We ran r2SCAN+rVV10 on the reaction NH3(g) → NH2* + H* (dissociative adsorption) at two neighbouring top atoms (bare C and bare C) on otherwise hydrogen-terminated diamond(111) (0.88 nm² simulation cell) (remark: not checked against measurements; a structure isn't fully relaxed; its electronic state is in doubt) and found that its adsorption energy prior to reaction, negative for binding is -0.25 eV and its energy of the product relative to the separated reactants is -3.17 eV.
When the reaction CH2C(O)CHCCH* → CH2C(O)CHCC* + H* on Al/Ru-terminated RuAl(110) is calculated with harmonic transition-state theory on RPBE//rev-vdW-DF2, the log10 kf(200 °C) in s⁻¹ is 7.9, the log10 kf(300 °C) in s⁻¹ is 8.8, the log10 kf(400 °C) in s⁻¹ is 9.4 and the common logarithm of the rate constant of the back reaction in s⁻¹ per site, at 300 °C and unit coverages is 7.4.